DFT results

SrCaBi4 (space group Pm) by r2SCAN+rVV10 → optical absorption per unit volume of a small spherical particle in water between 400 and 700 nm 20 μm²/μm³, optical absorption per unit volume of a small spherical particle in water between 700 and 1350 nm 4.7 μm²/μm³
Sc3PTe2 (space group C2/m) by r2SCAN meta-GGA → mean Sc Bader volume 11.9 Å³, mean P Bader volume 29.6 Å³, mean Te Bader volume 36.8 Å³
Ba<sub>5</sub>Sb<sub>4</sub> (space group #64) by r2SCAN+rVV10 → bulk elastic modulus 31 GPa
Pd<sub>2</sub>Ba<sub>6</sub>S (space group #14) by r2SCAN meta-GGA → volume per atom 43.6 Å3/atom
GaCuRhSc (space group #216) by r2SCAN meta-GGA → formation energy -0.62 eV atom⁻¹
Mg<sub>2</sub>CaGe<sub>2</sub> (space group #129) by r2SCAN meta-GGA → ħω_p (intraband, unscreened) 4.70 eV, minimum unscreened ħω_p over polarizations 0.84 eV, energy of the lowest-lying plasmon 1.65 eV, width of the transparent region above the plasmon frequency 0.00 eV, α<sub>s</sub> (opaque sample) 46 %, visible light transmittance of a 10 nm film 26 %
K3FeF6 (space group Fm-3m) by r2SCAN+U → mass density 2.81 g/cm³
AuPd<sub>5</sub>Mg<sub>4</sub> (space group #123) by r2SCAN meta-GGA → computed electronic band gap 0.00 eV
K2Pb(BO3)2 (space group R-3m) by r2SCAN shifted to the HSE06 gap → long-wavelength index of refraction 1.77, ion-clamped dielectric constant 3.13, index of refraction n for 589 nm light 1.81, long-wavelength Δn 0.087, birefringence Δn at 589 nm 0.110, direct optical absorption onset E<sub>onset</sub> at 1 μm⁻¹ 3.48 eV
MoWCrO<sub>6</sub> (space group #163) by r2SCAN+U → bulk elastic modulus 197 GPa
AuK<sub>2</sub>AsS<sub>4</sub> (space group #11) by r2SCAN+rVV10 → minimum As–S interatomic distance 2.14 Å, minimum Au–S interatomic distance 2.30 Å, minimum K–S interatomic distance 3.17 Å
C14H8N2S2 (space group P21/c) by r2SCAN+rVV10 → bulk elastic modulus 14 GPa